Q: What does rVV10 give for tantalum(IV) selenide (TaSe2) in R-3m (under biaxial strain of +1% in the (0001) plane)?
A: The density of states N(E) averaged over approximately E_F ± 0.2 eV is 0.609 states/eV per atom, the mean Fermi velocity ⟨v_F⟩ is 4.460 10⁵ m/s, the strain energy is 1.990 meV per atom and the average in-plane stress (σ_xx + σ_yy)/2 (tensile > 0) is 1.303 GPa.